Simulation summary

compound  symmetry  functional  result  expt.
PbSn2GeTe4  Cm  r²SCAN+rVV10  shear modulus G 23 GPa; Young's modulus E 57 GPa  -
YAgS2  P3m1, #156  HSE06 hybrid DFT  calculated E_g^dir 3.28 eV; calculated band gap with SOC 3.13 eV  -
α-SnS  Pnma  HSE06 with spin-orbit coupling where it matters  m_e* 0.25 m0  electron mass 0.45 m_e (density-of-states, approximate)
Cu2SiTe3  Pnma, #62  r²SCAN+rVV10  shear modulus G 20 GPa; Young's modulus E 50 GPa  -
In3HfO6  R-3, #148  r2SCAN meta-GGA  ΔR between polarizations at 633 nm 1 points; mean imaginary relative permittivity ε″ due to interband transitions in the 800–2500 nm range 4.4; volume-normalized absorption cross-section of a small spherical particle in water, averaged over λ = 700–1350 nm 25.6 μm² per μm³; volume-normalized absorption cross-section of a small spherical particle in water, averaged over λ = 400–700 nm 6.2 μm² per μm³  -
ZrNbAl6  Fm-3m, #225  r2SCAN meta-GGA  shear modulus G 77 GPa; Young's modulus E 191 GPa  -
PtSi2  Fm-3m, #225  phonons alone in r²SCAN, at 300 K  r2SCAN electron mean free path at 300 K 9.1 nm  -
Y2(CN2)3  C2/m, #12  r2SCAN meta-GGA  atomic volume 12.7 Å³ per atom  -